monoclinic zirconium oxide, substitutional arsenic impurity at the oxygen site, charge 0, spin 1/2, on the O site with 3 Zr at a mean 2.09 Å, about C1 symmetry, nucleus: Zr with 6 O at 2.03 to 2.27 Å and 1 As at 2.83 Å, 2.83 Å from the atom with the most spin by HSE06 (remark: this charge is never the stable one) → C<sub>Q</sub>(⁹¹Zr) -35.5 MHz, η 0.59, Voronoi spin population of the atom 0.045 electrons, s-orbital spin population in the atom's PAW sphere 0.005 electrons, atomic p spin population ρ<sub>p</sub> (PAW sphere) 0.001 electrons, N<sub>d</sub>↑ − N<sub>d</sub>↓ in the atom's PAW sphere 0.023 electrons
ordered Hf<sub>0.5</sub>Zr<sub>0.5</sub>O<sub>2</sub> (space group No. 7), substitutional carbon impurity at the oxygen site, polar orthorhombic phase, Hf and Zr in alternate (001) planes, charge +3, spin 1/2, on the O site with 2 Hf and 2 Zr at a mean 2.19 Å, about C1 symmetry, nucleus: Zr with 6 O at 2.06 to 2.19 Å and 1 C at 2.32 Å, 2.32 Å from the atom with the most spin by r²SCAN on HSE06 geometries → C<sub>Q</sub>(⁹¹Zr) 18.5 MHz, Voronoi spin population of the atom 0.076 electrons